Calculated properties

According to LDA, Cu2SeTe (space group P-6m2) (+1.6% uniaxial strain along [0001], other dimensions held) has a DOS within ~0.2 eV of E<sub>F</sub> of 0.552 states/eV per atom and a mean Fermi velocity ⟨v<sub>F</sub>⟩ of 6.728 10⁵ m/s. According to PBE, cubic SrNbO<sub>3</sub> has a DOS within ~0.2 eV of E<sub>F</sub> of 0.249 states/eV per atom, an arithmetic mean of the Voigt and Reuss shear moduli of 80.60 GPa, a Hill-averaged Young's modulus of 209.5 GPa, a C11 of 338.3 GPa, a C12 of 92.33 GPa and a C44 of 60.35 GPa. At the AM05 level, V<sub>4</sub>Zn<sub>5</sub> (space group I4/mmm, tetragonal) shows a DOS within ~0.2 eV of E<sub>F</sub> of 0.693 states/eV per atom. According to PBEsol, TaNbC2 (space group R-3m) (+2.25% uniaxial strain along [0001], other dimensions held) has a DOS within ~0.2 eV of E<sub>F</sub> of 0.344 states/eV per atom, a mean Fermi velocity ⟨v<sub>F</sub>⟩ of 7.417 10⁵ m/s, an energy relative to the unstrained structure of 9.528 meV per atom and a stress along the uniaxial loading direction (positive for tension) of 12.23 GPa. At the revPBE level, Hf<sub>2</sub>ZrCN<sub>2</sub> (space group I4/mmm, tetragonal) (-0.8% biaxial strain in the (001) plane) shows a DOS within ~0.2 eV of E<sub>F</sub> of 0.244 states/eV per atom. According to LDA, ScLaTiAlO<sub>6</sub> (space group R3, rhombohedral) has a DOS within ~0.2 eV of E<sub>F</sub> of 0.503 states/eV per atom, a near-E<sub>F</sub> spin polarization of 96.52 % and a maximum site-projected spin moment of 0.713 Bohr magnetons. At the TPSS level, Al3NPSb (space group P3m1) (-1.5% uniaxial strain along [11-20]) shows a DOS within ~0.2 eV of E<sub>F</sub> of 0.250 states/eV per atom, an energy relative to the unstrained structure of 0.690 meV per atom and a stress along the uniaxial loading direction (positive for tension) of -0.840 GPa. At the revPBE+D3(BJ) level, LuGaGe (space group Imma, orthorhombic) (on the lattice of LuGaSn) shows a DOS within ~0.2 eV of E<sub>F</sub> of 0.541 states/eV per atom. At the r²SCAN level, ZrMoC2 (space group P4/mmm) (on the lattice of TaMoC2) shows a DOS within ~0.2 eV of E<sub>F</sub> of 0.376 states/eV per atom, a mean Fermi velocity ⟨v<sub>F</sub>⟩ of 6.938 10⁵ m/s, an arithmetic mean of the Voigt and Reuss shear moduli of 221.6 GPa, a Hill-averaged Young's modulus of 554.2 GPa, a C11 of 652.5 GPa and a C12 of 320.4 GPa. According to LDA, hexagonal close-packed La (-2.4% uniaxial strain along [11-20]) has a DOS within ~0.2 eV of E<sub>F</sub> of 1.650 states/eV per atom, a mean Fermi velocity ⟨v<sub>F</sub>⟩ of 4.044 10⁵ m/s, an energy relative to the unstrained structure of 2.051 meV per atom and a stress along the uniaxial loading direction (positive for tension) of -0.965 GPa. According to WC, Pb<sub>3</sub>Hg<sub>2</sub>Te<sub>5</sub> (space group C2/m, monoclinic) (remark: doubtful) has a DOS within ~0.2 eV of E<sub>F</sub> of 0.276 states/eV per atom. According to r2SCAN+rVV10, TiNbCu<sub>4</sub>Al<sub>2</sub> (space group Pmm2, orthorhombic) has a DOS within ~0.2 eV of E<sub>F</sub> of 0.671 states/eV per atom. According to PBE, a nanosheet of TiGePTe<sub>2</sub> (-1% biaxial strain in its plane) has a DOS within ~0.2 eV of E<sub>F</sub> of 0.473 states/eV per atom. At the r²SCAN level, LuCoFeO<sub>4</sub> (space group R3m, rhombohedral) shows a DOS within ~0.2 eV of E<sub>F</sub> of 0.323 states/eV per atom, a near-E<sub>F</sub> spin polarization of -99.99 % and a maximum site-projected spin moment of 4.052 Bohr magnetons. At the LDA level, In<sub>3</sub>GaTe<sub>3</sub>Se (space group Immm, orthorhombic) (+2.4% uniaxial strain along [100], other dimensions held) shows a DOS within ~0.2 eV of E<sub>F</sub> of 0.435 states/eV per atom. According to PBE, Pt (space group Fm-3m) has a DOS within ~0.2 eV of E<sub>F</sub> of 1.888 states/eV per atom, a mean Fermi velocity ⟨v<sub>F</sub>⟩ of 4.016 10⁵ m/s, an arithmetic mean of the Voigt and Reuss shear moduli of 54.27 GPa, a Hill-averaged Young's modulus of 151.7 GPa, a C11 of 301.8 GPa and a C12 of 218.3 GPa. When it is measured, the shear modulus is 59.7 GPa, the Young's modulus is 173 GPa (fcc), the C11 is 347 GPa (fcc) and the C12 is 251 GPa (fcc).